Simulation summary

Na2FeAlO4 (Pc) by r²SCAN+U → K0 82 GPa
trigonal Mg2ZnO3 (P-3m1, trigonal) by r²SCAN+rVV10 → K0 178 GPa
YHfRu2 (Fm-3m) by r2SCAN → K0 164 GPa
orthorhombic RuSbTe (Pnma, orthorhombic) by r2SCAN → K0 90 GPa